When CoPtNi2 in I-4m2 is calculated with GGA-PBEsol, the density of states within about 0.4 eV of the Fermi energy is 1.300 states/eV per atom, the spin polarization near the Fermi level is -51.45 % and the highest spin magnetic moment among all atomic sites is 1.823 μ_B.
When iron on the molybdenum site (next to 4 Se and 2 Te) in MoSe3TaTe in Pmm2, no. 25 (25% Fe) is calculated with LDA+SOC, the density of states within about 0.4 eV of the Fermi energy is 0.490 states/eV per atom.
We ran GGA-PBEsol on Zr substituting for Sc in Y5Sc4In4 in P-1 (1 in 8) and found that its density of states within about 0.4 eV of the Fermi energy is 1.086 states/eV per atom.
When lanthanum polonide in Fm-3m, no. 225 is calculated with r²SCAN+rVV10+SOC, the density of states within about 0.4 eV of the Fermi energy is 0.703 states/eV per atom.
When Al substituting for Ga in BaCaZn2Ga2 in P-3m1 (1 in 8) is calculated with r²SCAN+rVV10+SOC, the density of states within about 0.4 eV of the Fermi energy is 0.448 states/eV per atom.
When GaSb3Te4Y8 in R-3m, no. 166 is calculated with r2SCAN meta-GGA, the density of states within about 0.4 eV of the Fermi energy is 0.280 states/eV per atom.
We ran HSEsol on a neutral ruthenium antisite on the gallium site in Ga2RuY6 in P31m, no. 157 (27-atom cell) (remark: doubtful: the average over energy may be far from the value at the Fermi level itself, and can even change the other way) and found that its density of states within about 0.4 eV of the Fermi energy is 0.736 states/eV per atom.
We ran r²SCAN+SOC on iridium on the platinum site in PtRh2 in P-3m1, no. 164 (1 in 9) and found that its density of states within about 0.4 eV of the Fermi energy is 1.442 states/eV per atom.
We ran rev-vdW-DF2 on platinum on the tantalum site (site 1 of 2) in 6R-tantalum disulphide in R3m, no. 160 (1 in 8) and found that its density of states within about 0.4 eV of the Fermi energy is 0.526 states/eV per atom.
We ran HSE06 hybrid DFT on Au2Pt7Sr3 in C2/m, no. 12 and found that its density of states within about 0.4 eV of the Fermi energy is 0.410 states/eV per atom.
We ran GGA-PBEsol on Sb substituting for Sn in ScRuPtSn in I-4m2 (1 in 8) and found that its density of states within about 0.4 eV of the Fermi energy is 0.312 states/eV per atom.
We ran AM05 on neutral zinc at an interstitial site in AsCu3S4 in P-43m, no. 215 (32-atom cell) (remark: doubtful: a label or description may not fit the structure that was computed) and found that its density of states within about 0.4 eV of the Fermi energy is 0.318 states/eV per atom.
When MnNi4Pd4 in I4/mmm, no. 139 is calculated with r2SCAN meta-GGA, the density of states within about 0.4 eV of the Fermi energy is 0.772 states/eV per atom, the spin polarization near the Fermi level is -60.49 % and the highest spin magnetic moment among all atomic sites is 3.881 μ_B.
When a neutral palladium-site vacancy (site 4 of 7) in Ni2Pd13 in P-1, no. 2 (30-atom cell) is calculated with GGA-PBEsol, the density of states within about 0.4 eV of the Fermi energy is 1.580 states/eV per atom, the spin polarization near the Fermi level is -28.44 %, the total spin magnetic moment of the cell is 11.11 μ_B and the highest spin magnetic moment among all atomic sites is 0.988 μ_B.
When a neutral aluminum-site vacancy in AgAl2Y in C2/m, no. 12 (36-atom cell) is calculated with r2SCAN meta-GGA, the density of states within about 0.4 eV of the Fermi energy is 0.497 states/eV per atom.
We ran optB88-vdW on a neutral palladium-site vacancy (site 5 of 5) in Pd12Sn3Ti in P4/mmm, no. 123 (32-atom cell) and found that its density of states within about 0.4 eV of the Fermi energy is 0.340 states/eV per atom.